ZnLuPO (space group R3̄m) by r2SCAN meta-GGA → conduction-band effective mass 0.34 m0
KAuO₂ (potassium aurate(III)) (space group C2/m) by mBJ → conduction-band effective mass 1.30 m0
CdAgPO4 (space group I-4) by r2SCAN+D3(BJ) → conduction-band effective mass 0.42 m0
CaGa2Se4 (space group P-42m) by r2SCAN+D3(BJ) → conduction-band effective mass 0.21 m0
Al₄PAsSb₂ (space group Cm) by DFT (PBEsol) → conduction-band effective mass 0.13 m0
CsScCdF6 (space group P312) by r2SCAN meta-GGA → conduction-band effective mass 0.68 m0
Lu2Ga2SiGe3O14 (space group C2/m) by AM05 → conduction-band effective mass 0.31 m0
Zn₂CdMgTe₄ (space group P3m1) by DFT (PBEsol) → conduction-band effective mass 0.09 m0
HgMg₃S₃Se (space group Cm) by DFT (PBEsol) → conduction-band effective mass 0.18 m0
Ag2SiS3 (space group Cmc21) by LMBJ → conduction-band effective mass 0.34 m0
AuZnKSe₂ (space group Cmme) by r2SCAN+D3(BJ) → conduction-band effective mass 0.37 m0
Cd₂Ca₂AsS₂Cl (space group Imm2) by WC → conduction-band effective mass 0.16 m0
Cu₂TlKBr₄ (space group I222) by r2SCAN meta-GGA → conduction-band effective mass 5.88 m0
Mg2SiTeSe3 (space group Cm) by DFT (PBEsol) → conduction-band effective mass 0.76 m0
Zn₂Hg₂MgSe₅ (space group Imm2) by DFT (PBEsol) (remark: doubtful: the gap is so narrow that the bands may be inverted) → conduction-band effective mass 0.04 m0
InLiLaNaCl₆ (space group R3) by HSE06 hybrid DFT → conduction-band effective mass 1.49 m0
BeZn4Te5 (space group I-4m2) by DFT (PBEsol) → conduction-band effective mass 0.11 m0
Li₂NaSb (space group R3m) by TASK → conduction-band effective mass 0.26 m0
B₂Si₃GeP₂ (space group C2) by r2SCAN meta-GGA (remark: doubtful) → conduction-band effective mass 0.33 m0
Mg₄RbSb₃ (space group P4/mmm) by DFT (PBEsol) → conduction-band effective mass 0.36 m0
GeSi₁₁ (space group Pmm2) by DFT (PBEsol) (remark: doubtful) → conduction-band effective mass 0.26 m0
LuBaF₅ (space group P4/mmm) by DFT (PBEsol) → conduction-band effective mass 0.65 m0
Sn₂Te₅ (space group C2/m) by r2SCAN meta-GGA → conduction-band effective mass 0.19 m0
GaAlCu₂Se₂Te₂ (space group C2) by r2SCAN meta-GGA → conduction-band effective mass 0.12 m0